DFT (r2SCAN) predicts that a neutral Vac_{Ni} center in TiV2NiSi2 in No. 166 (24-site supercell) has a mean outward shift of the defect site's first shell of neighbours of -0.196 Å and a largest shift of a host atom of 0.313 Å. DFT-PBEsol gives a neutral H_{i} center in Ca3InN3 in No. 176 (28-atom host supercell, chemical potentials taken from the elemental phases) a formation energy of -0.34 eV. DFT (r2SCAN) gives a Pb_{Pt} center in Pt2Si3 in No. 194 (sublattice concentration 1/12) a substitution energy of 4.25 eV. hybrid DFT (HSE06) gives an In_{W} center in triclinic copper tungstate (sublattice concentration 1/4) (remark: not the ground state) a calculated gap between filled and empty levels of 1.698 eV, a net spin moment of the cell of 3 μB and a largest spin moment on one atom of 1.121 μB. PET-OMAD-S (machine-learned potential) gives Nb12Ta3Mo in No. 38 a shear modulus (Hill average) of 26.78 GPa, a Young's modulus (Hill average) of 76.05 GPa, a highest zone-centre vibration of the computed cell of 217.3 cm⁻¹, an energy of mixing from Nb3Mo and Nb3Ta in the I4/mmm structure of -2.879 meV/atom, a Poisson's ratio (Hill average) of 0.420 and a longitudinal speed of sound in a polycrystal of 4.306 km/s. DFT-PBEsol gives a (001)-oriented Cr2Ta2C3 surface in No. 12 (thickness t = 9.7 Å) a work function of 4.31 eV. r2SCAN+D3(BJ) predicts that a Sb_{Se} center in 2H-tantalum diselenide in No. 194 (Sb doping level: 6.25%) has a lattice constant a of 3.439 Å, a lattice constant c of 13.15 Å, a mean distance from the doped site to its 3 nearest neighbours of 2.865 Å and a change in volume per atom of 0.861 %. DFT-PBEsol gives TiMn2Sb in No. 225 a net magnetic moment of 0.23 μB/atom. hybrid DFT (HSE06) predicts that a neutral Si vacancy (4-fold site) in SrCuSi3 in I4mm (25-atom cell) has a density of states within about 0.4 eV of the Fermi level of 0.224 states/eV per atom. HSE06+D3 gives a sheet of ordered In0.5Al0.5Cl3 in No. 5 (thickness of 4 layers) a cleavage energy of 0.14 J/m2. hybrid DFT (HSE06) gives ScNi2Ag in No. 123 a density of states within about 0.4 eV of the Fermi level of 0.298 states/eV per atom. HSE06+BSE predicts that a (001) slab of cesium borohydride (CsBH4) in No. 216 (thickness t = 7.2 Å) has a binding energy of the lowest direct exciton of 2.086 eV and an energy of the lowest bright exciton of 4.526 eV.